Simulation summary

crystal, space group, case, functional, remark, result
Sc₅SiSe₄(100) slab, "I4/m, #87", 4.3 Å film, optB88-vdW, doubtful: it includes the strain energy of another functional's geometry, specific surface energy 1.1 J m-2
hexagonal samarium oxide(0001) slab, "P-3m1, #164", 5.8 Å film, DFT (PBEsol), -, net magnetization 2.0 μ_B/atom
CsK₅S₆, "Amm2, #38", -, r2SCAN meta-GGA, doubtful, directionally averaged hole effective mass (harmonic mean) 2.764 m0
In₂AlN₃(11-20) slab, "P-3m1, #164", 9.4 Å film, HSE06 hybrid DFT, -, ionization energy 4.9 eV